First-principles data

compound, system, theory, remark, result
"Cl transfer to the surface, SiCl2OC(CH3)(CHC(CH3)(O))* → SiClOC(CH3)(CHC(CH3)(O))* + Cl*, on Si-terminated CoSi2(111)", -, harmonic transition-state theory on optB88-vdW//rev-vdW-DF2, the same calculation in rev-vdW-DF2 missed its lab check on barriers, "log10 of the rate constant of the forward reaction in s⁻¹ at 200 °C 11.8; log10 of the rate constant of the forward reaction in s⁻¹ at 300 °C 12.1; log10 of the rate constant of the forward reaction in s⁻¹ at 400 °C 12.2; log10 of the reverse rate constant in s⁻¹ at 300 °C, per site at unit coverages 13.1"
CHCC* → CCC* + H* on Ni/Si-terminated NiSi(111), -, harmonic transition-state theory on rev-vdW-DF2, this method missed its lab check on barriers, "log10 of the rate constant of the forward reaction in s⁻¹ at 200 °C -3.5; log10 of the rate constant of the forward reaction in s⁻¹ at 300 °C -0.5; log10 of the rate constant of the forward reaction in s⁻¹ at 400 °C 1.6; log10 of the reverse rate constant in s⁻¹ at 300 °C, per site at unit coverages 4.2"
C2H2* + O* -> CHC* + OH* on Co (0001), -, harmonic transition-state theory on r2SCAN+rVV10//rev-vdW-DF2, the same calculation in rev-vdW-DF2 missed its lab check on barriers, "200 °C forward rate constant per site at unit coverages, log10(k/s⁻¹) 0.0; 300 °C forward rate constant per site at unit coverages, log10(k/s⁻¹) 2.4; 400 °C forward rate constant per site at unit coverages, log10(k/s⁻¹) 4.0; log10 of the reverse rate constant in s⁻¹ at 300 °C, per site at unit coverages 5.8"
splitting of surface-bound CH3CHCH2 into surface-bound CH2CHCH2 and H on the Co/Si-terminated (100) face of CoSi already carrying 15.4 adsorbed silicon atoms per square nanometer, 1.17 nm² cell, harmonic transition-state theory on optB88-vdW//rev-vdW-DF2, "the same calculation in rev-vdW-DF2 missed its lab check on clean surfaces' barriers; the surface itself rearranges; the barrier may be too high, as the path starts above the reactants' lowest state; the layer rearranges into a higher form than its reference, and a lower one may exist", log10 of the rate constant of the forward reaction in s⁻¹ at 200 °C -3.4; log10 of the rate constant of the forward reaction in s⁻¹ at 300 °C -0.4; log10 of the rate constant of the forward reaction in s⁻¹ at 400 °C 1.8
the reaction cyclo[C(CH)CHCHCHCH]* → CHCHCHCHCCH* on Si-terminated PtSi(011) (axes b < a < c), -, harmonic transition-state theory on optB88-vdW//rev-vdW-DF2, the same calculation in rev-vdW-DF2 missed its lab check on barriers, log10 of the rate constant of the forward reaction in s⁻¹ at 200 °C -3.0; log10 of the rate constant of the forward reaction in s⁻¹ at 300 °C 0.0; log10 of the rate constant of the forward reaction in s⁻¹ at 400 °C 2.1; base-10 logarithm of the reverse reaction rate constant in s⁻¹ at 300 °C 2.4
surface reaction acac(ads) → CH3C(O)CHC(CH2)O(ads) + H(ads) on Ru(10-15), acac: acetylacetonate, harmonic transition-state theory on r2SCAN+rVV10//rev-vdW-DF2, the same calculation in rev-vdW-DF2 missed its lab check on barriers, "log10 of the rate constant of the forward reaction in s⁻¹ at 200 °C 9.4; log10 of the rate constant of the forward reaction in s⁻¹ at 300 °C 10.0; log10 of the rate constant of the forward reaction in s⁻¹ at 400 °C 10.4; log10 of the reverse rate constant in s⁻¹ at 300 °C, per site at unit coverages 5.5"
"H-transfer step from adsorbed CH2NH to the Ni(111) surface, CH2NH* → CH2N* + H*", -, harmonic transition-state theory on optB88-vdW//rev-vdW-DF2, the same calculation in rev-vdW-DF2 missed its lab check on barriers, "log10 of the rate constant of the forward reaction in s⁻¹ at 200 °C 7.0; log10 of the rate constant of the forward reaction in s⁻¹ at 300 °C 8.1; log10 of the rate constant of the forward reaction in s⁻¹ at 400 °C 8.9; log10 of the reverse rate constant in s⁻¹ at 300 °C, per site at unit coverages 2.6; log10 of the reactive sticking probability at 300 °C 0.0"
CH2NH2* → CH2* + NH2* on Si-terminated tetragonal WSi2(112), -, harmonic transition-state theory on rev-vdW-DF2, this method missed its lab check on barriers, log10 of the rate constant of the forward reaction in s⁻¹ at 200 °C 3.3; log10 of the rate constant of the forward reaction in s⁻¹ at 300 °C 5.0; log10 of the rate constant of the forward reaction in s⁻¹ at 400 °C 6.2